DFT results

HSE06 run on Ta6Zn7 (space group #166), point defect Al_Zn (6-fold site), with 14.3% aluminum finished: density of states N(E) averaged over approximately E_F ± 0.4 eV = 0.332 states/eV per atom
r2SCAN+SOC run on ordered PdIn0.5Al0.5 (space group #123), (110)-oriented surface, 4.3 Å thick finished: calculated band gap = 0.00 eV